First-principles data

rocksaline MoMgN₂, uniaxially strained by +1% along [0001] by PBEsol => minimum optical phonon frequency ω_min at the Γ point (imaginary modes negative) 118.4 cm⁻¹, average ε∞ 11.42, isotropically averaged refractive index n(λ → ∞) 3.380
AsPO4 (Cmcm) by MACE-MPA-0 (machine-learned potential) (remark: doubtful: it relaxed to a cell whose proportions differ from the given one's by over 8%) => minimum optical phonon frequency ω_min at the Γ point (imaginary modes negative) -39.40 cm⁻¹
Cd4SSe3 (Pmn21), at 3 GPa by PET-OMAD-S (machine-learned potential) => minimum optical phonon frequency ω_min at the Γ point (imaginary modes negative) 24.42 cm⁻¹
Cd₂Zn₂SeS₃ (P1) by r²SCAN => minimum optical phonon frequency ω_min at the Γ point (imaginary modes negative) 47.70 cm⁻¹
D1a Ni₄Mo, -3% biaxial strain parallel to (001) by PBEsol => minimum optical phonon frequency ω_min at the Γ point (imaginary modes negative) 212.5 cm⁻¹
Cs3Li3Sb2 (R-3m) by LDA => minimum optical phonon frequency ω_min at the Γ point (imaginary modes negative) 33.94 cm⁻¹, average ε∞ 6.511, isotropically averaged refractive index n(λ → ∞) 2.552
Ni₅Ge (Cmmm) by r²SCAN => minimum optical phonon frequency ω_min at the Γ point (imaginary modes negative) 165.1 cm⁻¹
PdNb₂ (Fmmm), +0.5% biaxial strain parallel to (100) by PET-MAD-S 1.6 (machine-learned potential) => minimum optical phonon frequency ω_min at the Γ point (imaginary modes negative) 71.60 cm⁻¹
ScLaGe₂O₇ (C2) by HSE06 => minimum optical phonon frequency ω_min at the Γ point (imaginary modes negative) 81.53 cm⁻¹
ordered In₂Se₂.₅S₀.₅ (Pm), keeping the Sc₄Se₅S lattice by HSE06 => minimum optical phonon frequency ω_min at the Γ point (imaginary modes negative) 27.84 cm⁻¹
LiRbI₂O₆ (Pm) by PBEsol => minimum optical phonon frequency ω_min at the Γ point (imaginary modes negative) 50.14 cm⁻¹, average ε∞ 3.381, isotropically averaged refractive index n(λ → ∞) 1.839
Sn₂Ni (Fm-3m) by r²SCAN => minimum optical phonon frequency ω_min at the Γ point (imaginary modes negative) 146.1 cm⁻¹